DFT results

Si–N bond cleavage by F⁻ in the silicon nitride cluster model Si(NH2)F2-NHSiH3 in aqueous solution, microsolvated by 3 extra waters, 1 mol/L etchant, associative route; LC-ωPBE-D3(BJ)/SMD//B3LYP-D4 (remark: this method missed its lab check; in ωB97M-V/SMD it lies below a neighboring minimum, so is no barrier from that side); Gibbs free energy of TS5 (H transfer) relative to the separated reactants at 25 °C: 6.7 kJ/mol
a-InGaZnO4 at a low density of 4.75 g/cm³, O atom (bonded to 3 In and 1 Ga; to 2 In and 1 Ga without the defect; 3.90 Å from the defect) at an O vacancy (charge 0; the missing O was bonded to 3 In; nearest metals In at 1.9 Å, In at 2.1 Å, In at 2.4 Å, Ga at 3.3 Å and Ga at 3.6 Å); r²SCAN (remark: not checked against measurements; a learned potential made the glass; with the core hole its sign may differ); O 1s XPS binding energy shift (initial-state approximation) referenced to the mean of all O sites in the defect-free film: 0.60 eV; O 1s binding energy shift in the initial-state approximation, relative to the same atom without the defect: 0.23 eV